Calculated properties

formula  symmetry  case  method  remark  defect-induced change in the 1s binding energy of one oxygen atom 3.8 Å from the center of the defect (initial-state model, relative to the perfect crystal) [eV]  defect-induced change in the 1s binding energy of one oxygen atom 4.4 Å from the center of the defect (initial-state model, relative to the perfect crystal) [eV]
bixbyite In2O3  Ia-3  P on O's site, charge +1  r2SCAN  such values missed their lab check  0.86  0.57